Computed values

formula, symmetry, method, result
NiU3O10, P-1, r2SCAN+U, Néel transition temperature 11 K; magnetic transition temperature (MFA) 18 K; paramagnetic Curie–Weiss temperature 9.5 K; spin-wave bandwidth 8.4 meV; speed of the fastest magnons 2.2 km/s; slowest spin-wave velocity vsw 0.29 km/s
CoO₆Sc₂Ti, "R3, rhombohedral", r2SCAN+U, Néel transition temperature 3.2 K; magnetic transition temperature (MFA) 3.9 K; paramagnetic Curie–Weiss temperature -3.1 K; spin-wave bandwidth 0.71 meV; speed of the fastest magnons 0.42 km/s; slowest spin-wave velocity vsw 0.29 km/s
CrF₃In, "P-1, triclinic", r2SCAN+U+rVV10, Néel transition temperature 92 K; magnetic transition temperature (MFA) 482 K; paramagnetic Curie–Weiss temperature -541 K; spin-wave bandwidth 43 meV; speed of the fastest magnons 17 km/s; slowest spin-wave velocity vsw 4.2 km/s
Na2TlGdO4, Fmmm, DFT-r2SCAN, Néel transition temperature 0.94 K; magnetic transition temperature (MFA) 7.8 K; paramagnetic Curie–Weiss temperature -7.9 K
AlAuGdLi, "F-43m, cubic", DFT-r2SCAN, Néel transition temperature 7.4 K; magnetic transition temperature (MFA) 35 K; paramagnetic Curie–Weiss temperature -162 K; spin-wave bandwidth 3.9 meV; speed of the fastest magnons 2.6 km/s
GaMgO₄Ti, "P4₁22, tetragonal", DFT-r2SCAN, Néel transition temperature 31 K; magnetic transition temperature (MFA) 178 K; paramagnetic Curie–Weiss temperature -140 K; spin-wave bandwidth 126 meV; speed of the fastest magnons 35 km/s; slowest spin-wave velocity vsw 9.4 km/s
FGdO₄Se, "Pnma, orthorhombic", DFT-r2SCAN, Néel transition temperature 0.71 K; magnetic transition temperature (MFA) 1.4 K; paramagnetic Curie–Weiss temperature -0.85 K; spin-wave bandwidth 0.13 meV; speed of the fastest magnons 0.054 km/s; slowest spin-wave velocity vsw 0.02 km/s
BaCoO₆Ru, "P312, trigonal", r2SCAN+U, Néel transition temperature 23 K; magnetic transition temperature (MFA) 30 K; paramagnetic Curie–Weiss temperature 5.7 K; spin-wave bandwidth 19 meV; speed of the fastest magnons 5.4 km/s